When the initial uptake of HfCl4 after the inhibitor (dimethylamino)trimethylsilane (100 Pa; a full layer wherever it stays) on bare Cu(111) versus bare amorphous HfO2 (10 Pa precursor partial pressure) is calculated with transition-state theory on r2SCAN+rVV10 (no better than guessing on published processes) (remark: this method missed its lab check on sticking probabilities; first steps on ideal surfaces, not a film's selectivity; one patch of a glass that a learned potential made; the limits are for a further step that takes 1 s or no time; this approach missed its lab check on selectivity; uptake on bare HfO2 may be too high), the lower limit of log10 of the uptake rate on Cu(111) over that on bare HfO2 (150 °C) is -3.0, the lower limit of log10 of the uptake rate on Cu(111) over that on bare HfO2 (250 °C) is -5.5, the lower limit of log10 of the uptake rate on Cu(111) over that on bare HfO2 (350 °C) is -7.2, the upper limit of log10 of the uptake rate on Cu(111) over that on bare HfO2 (150 °C) is 0.0, the upper limit of log10 of the uptake rate on Cu(111) over that on bare HfO2 (250 °C) is 0.0 and the upper limit of log10 of the uptake rate on Cu(111) over that on bare HfO2 (350 °C) is 0.0.